Computed values

O diffusion along the Σ3 (111)[1-10] symmetric tilt grain boundary in bcc Ta; PBEsol (remark: the same calculation in r2SCAN missed its lab check); total activation energy for diffusion along [1-10]: 1.81 eV; total activation energy for diffusion along [11-2]: 1.81 eV; activation energy difference relative to bulk diffusion, along the easiest direction: 0.78 eV; segregation-corrected activation energy difference, Qgb + E_seg − Q_bulk (easiest direction): 0.16 eV
W diffusion along the coincidence interface of Rh(111) with Si-terminated 3C-SiC(111), matched at 4:3 surface cells, rotated by 30°, SiC strained by 0.7% and 0.7%; PBEsol (remark: the same calculation in r2SCAN missed its lab check; an idealized interface); total activation energy for diffusion along [-101]: 4.01 eV; total activation energy for diffusion along [1-21]: 4.01 eV; activation energy difference relative to bulk diffusion, along the easiest direction: -0.43 eV; segregation-corrected activation energy difference, Qgb + E_seg − Q_bulk (easiest direction): -0.50 eV
F transport along the coincidence interface of Ir(111) with TaN(0001) of WC type, Ta-terminated, 16:13 coincidence cell, rotation angle 13.9°, TaN strained by 2.7% and 2.7%; RPBE (remark: the same calculation in r2SCAN missed its lab check; an idealized interface); total activation energy for diffusion along [-101]: 3.46 eV; total activation energy for diffusion along [1-21]: 3.46 eV
C diffusion along the Σ11 (113)[1-10] symmetric tilt grain boundary in fcc Ag; RPBE (remark: the same calculation in r2SCAN missed its lab check); total activation energy for diffusion along [1-10]: 0.60 eV; total activation energy for diffusion along [33-2]: 0.78 eV; activation energy difference relative to bulk diffusion, along the easiest direction: -0.11 eV; segregation-corrected activation energy difference, Qgb + E_seg − Q_bulk (easiest direction): -0.29 eV
bulk diffusion of S in fcc Au; PBEsol (remark: the same calculation in r2SCAN missed its lab check); Arrhenius activation energy for diffusion, including any point-defect formation term: 0.90 eV
H diffusion along the coincidence interface of Ru(0001) with N-terminated WC-type TaN(0001), matched at 16:13 surface cells, rotated by 13.9°, TaN strained by 2.2% and 2.2%; PBEsol (remark: the same calculation in r2SCAN missed its lab check; an idealized interface); total activation energy for diffusion along [2-1-10]: 0.74 eV; total activation energy for diffusion along [01-10]: 0.74 eV; activation energy difference relative to bulk diffusion, along the easiest direction: 0.16 eV; segregation-corrected activation energy difference, Qgb + E_seg − Q_bulk (easiest direction): 0.17 eV
gallium interfacial diffusion at the coincidence-lattice interface of Cu(111) against Si3N4(0001) in its β phase, 9:1 coincidence cell, rotation angle 0°, Si3N4 strained by -0.3% and -0.3%; r²SCAN (remark: this method missed its lab check; an idealized interface); total activation energy for diffusion along [-101]: 1.66 eV; total activation energy for diffusion along [1-21]: 1.66 eV; activation energy difference relative to bulk diffusion, along the easiest direction: -0.21 eV; segregation-corrected activation energy difference, Qgb + E_seg − Q_bulk (easiest direction): -0.36 eV
Mg diffusion along the coincidence interface of Rh(111) with Al-terminated α-Al2O3(0001), matched at 3:1 surface cells, rotated by 30°, Al2O3 strained by -2.2% and -2.2%; r²SCAN (remark: this method missed its lab check; an idealized interface; the cell's two interfaces act on each other across the thin layer); total activation energy for diffusion along [-101]: 1.70 eV; total activation energy for diffusion along [1-21]: 1.70 eV; activation energy difference relative to bulk diffusion, along the easiest direction: -1.89 eV; segregation-corrected activation energy difference, Qgb + E_seg − Q_bulk (easiest direction): -2.37 eV
Cl diffusion along the Σ9 (221)[1-10] symmetric tilt grain boundary in bcc Mo; RPBE (remark: the same calculation in r2SCAN missed its lab check); total activation energy for diffusion along [1-10]: 1.83 eV; total activation energy for diffusion along [11-4]: 2.09 eV; activation energy difference relative to bulk diffusion, along the easiest direction: -1.17 eV; segregation-corrected activation energy difference, Qgb + E_seg − Q_bulk (easiest direction): -3.28 eV
Ni diffusion along the Σ9 (221)[1-10] symmetric tilt grain boundary in fcc Al; r²SCAN (remark: this method missed its lab check); total activation energy for diffusion along [1-10]: 0.74 eV; total activation energy for diffusion along [11-4]: 1.48 eV; activation energy difference relative to bulk diffusion, along the easiest direction: -1.01 eV; segregation-corrected activation energy difference, Qgb + E_seg − Q_bulk (easiest direction): -1.77 eV
S diffusion along the Σ13 (320)[001] symmetric tilt grain boundary in fcc Cu; PBEsol (remark: the same calculation in r2SCAN missed its lab check); total activation energy for diffusion along [001]: 0.90 eV; total activation energy for diffusion along [2-30]: 1.48 eV
Nb diffusion in bulk Ru; r²SCAN (remark: this method missed its lab check); Arrhenius activation energy for diffusion, including any point-defect formation term: 5.05 eV
Ta diffusion along the coincidence interface of Ru(0001) with N-terminated TiN(111), matched at 16:13 surface cells, rotated by 13.9°, TiN strained by 0.3% and 0.3%; PBEsol (remark: the same calculation in r2SCAN missed its lab check; an idealized interface); total activation energy for diffusion along [2-1-10]: 4.00 eV; total activation energy for diffusion along [01-10]: 4.00 eV; activation energy difference relative to bulk diffusion, along the easiest direction: -1.36 eV; segregation-corrected activation energy difference, Qgb + E_seg − Q_bulk (easiest direction): -3.34 eV
Pd diffusion along the coincidence interface of Cu(111) with Si-terminated 3C-SiC(111), matched at 13:9 surface cells, rotated by 13.9°, SiC strained by -1.4% and -1.4%; r²SCAN (remark: this method missed its lab check; an idealized interface); total activation energy for diffusion along [-101]: 1.82 eV; total activation energy for diffusion along [1-21]: 1.82 eV; activation energy difference relative to bulk diffusion, along the easiest direction: -0.25 eV; segregation-corrected activation energy difference, Qgb + E_seg − Q_bulk (easiest direction): -0.51 eV
Al diffusion along the coincidence interface of Ru(0001) with Si-terminated 3C-SiC(111), 4:3 coincidence cell, rotation angle 30°, SiC strained by 1.4% and 1.4%; PBEsol (remark: the same calculation in r2SCAN missed its lab check; an idealized interface); total activation energy for diffusion along [2-1-10]: 3.88 eV; total activation energy for diffusion along [01-10]: 3.88 eV
S diffusion along the coincidence interface of Ir(111) with N-terminated wurtzite AlN(000-1), 4:3 coincidence cell, rotation angle 30°, AlN strained by 1% and 1%; r²SCAN (remark: this method missed its lab check; an idealized interface); total activation energy for diffusion along [-101]: 1.42 eV; total activation energy for diffusion along [1-21]: 1.42 eV; activation energy difference relative to bulk diffusion, along the easiest direction: -1.30 eV; segregation-corrected activation energy difference, Qgb + E_seg − Q_bulk (easiest direction): -3.73 eV
N diffusion along the fcc Ir Σ3[1-10](111) STGB; RPBE (remark: the same calculation in r2SCAN missed its lab check); total activation energy for diffusion along [1-10]: 1.80 eV; total activation energy for diffusion along [11-2]: 1.80 eV; activation energy difference relative to bulk diffusion, along the easiest direction: -0.21 eV; segregation-corrected activation energy difference, Qgb + E_seg − Q_bulk (easiest direction): -0.28 eV
Mo diffusion along the coincidence interface of Ru(0001) with β-Si3N4(0001), 25:3 coincidence cell, rotation angle 30°, Si3N4 strained by 2.6% and 2.6%; r²SCAN (remark: this method missed its lab check; an idealized interface); total activation energy for diffusion along [2-1-10]: 3.71 eV; total activation energy for diffusion along [01-10]: 3.71 eV; activation energy difference relative to bulk diffusion, along the easiest direction: -1.55 eV; segregation-corrected activation energy difference, Qgb + E_seg − Q_bulk (easiest direction): -2.09 eV
Pt transport along the coincidence interface of Cu(111) with TaN(0001) of WC type, N-terminated, 4:3 coincidence cell, rotation angle 30°, TaN strained by -0.6% and -0.6%; PBEsol (remark: the same calculation in r2SCAN missed its lab check; an idealized interface); total activation energy for diffusion along [-101]: 2.10 eV; total activation energy for diffusion along [1-21]: 2.10 eV; activation energy difference relative to bulk diffusion, along the easiest direction: -0.32 eV; segregation-corrected activation energy difference, Qgb + E_seg − Q_bulk (easiest direction): -0.34 eV
interphase-boundary diffusion of Hf along coincidence-matched Rh(111)/O-terminated α-quartz SiO2(0001), 13:4 coincidence cell, rotation angle 13.9°, SiO2 strained by -1.5% and -1.5%; r²SCAN (remark: this method missed its lab check; an idealized interface; metastable, as the host can rebuild around the defect); total activation energy for diffusion along [-101]: 2.17 eV; total activation energy for diffusion along [1-21]: 2.17 eV; activation energy difference relative to bulk diffusion, along the easiest direction: -1.37 eV; segregation-corrected activation energy difference, Qgb + E_seg − Q_bulk (easiest direction): -3.90 eV
Si GB diffusion in bcc W (along the Σ3(112)[1-10] STGB); r²SCAN (remark: this method missed its lab check); total activation energy for diffusion along [1-10]: 4.90 eV; total activation energy for diffusion along [11-1]: 4.81 eV; activation energy difference relative to bulk diffusion, along the easiest direction: -0.44 eV; segregation-corrected activation energy difference, Qgb + E_seg − Q_bulk (easiest direction): -0.86 eV
Mn diffusion along the coherent interface of Cu(111) with two sheets of h-BN, matched at 1:1 surface cells, rotated by 0°, BN strained by 0.7% and 0.7%; RPBE+D4 (remark: the same calculation in r2SCAN missed its lab check; an idealized interface); total activation energy for diffusion along [-101]: 1.42 eV; total activation energy for diffusion along [1-21]: 1.42 eV
diffusion of F along the coincidence interface between Cu(111) and N-terminated TiN(111), 4:3 coincidence cell, rotation angle 30°, TiN strained by -2.4% and -2.4%; PBEsol (remark: the same calculation in r2SCAN missed its lab check; an idealized interface); total activation energy for diffusion along [-101]: 0.94 eV; total activation energy for diffusion along [1-21]: 0.94 eV
diffusion of Ta along the coincidence interface between Rh(111) and Ti-terminated TiN(111), 16:13 coincidence cell, rotation angle 13.9°, TiN strained by -0.4% and -0.4%; r²SCAN (remark: this method missed its lab check; an idealized interface; metastable, as the host can rebuild around the defect); total activation energy for diffusion along [-101]: 3.28 eV; total activation energy for diffusion along [1-21]: 3.28 eV; activation energy difference relative to bulk diffusion, along the easiest direction: -0.43 eV; segregation-corrected activation energy difference, Qgb + E_seg − Q_bulk (easiest direction): -0.22 eV